1. Ag2ZnSiO4 (space group #7), copper dopant on a zinc site (Cu_{Zn}), substituted fraction x = 1/4: r2SCAN meta-GGA net spin magnetization integrated over the cell 1 Bohr magnetons, maximum spin magnetic moment on a single atom 0.650 Bohr magnetons
2. RbAuCl4 (space group C2/c), Pt substituting for Au, 1 in 6: r2SCAN+rVV10 net spin magnetization integrated over the cell 1 Bohr magnetons, maximum spin magnetic moment on a single atom 0.510 Bohr magnetons